We ran ωB97X-D3(BJ) on gaseous RuH2(CO)3⁻ (doublet, anion of: tricarbonyldihydridoruthenium) and found that its energy of zero-point vibrations is 1.053 eV. When gaseous CuCp(C2Me2)⁻ (doublet, anion of: (2-butyne)(cyclopentadienyl)copper) is calculated with ωB97X-D3(BJ) (remark: the ion is at best metastable), the energy of zero-point vibrations is 4.525 eV.